Compound  Case  Theory  Remark  Overall mean magnitude of the ⁶⁷Zn NMR quadrupolar coupling C_Q [MHz]  Mean absolute ⁶⁷Zn quadrupolar coupling constant C_Q over the 19 sites coordinated by 4 O atoms [MHz]  Mean absolute ⁶⁷Zn quadrupolar coupling constant C_Q over the 4 sites coordinated by 5 O atoms [MHz]
amorphous InGaZnO4 (cooled at 270 K/ps)  24 Zn atoms, defect-free, quenched sample 6  r2SCAN with semicore states  such values missed their lab check; a learned potential made the glass  25.7  24.9  22.9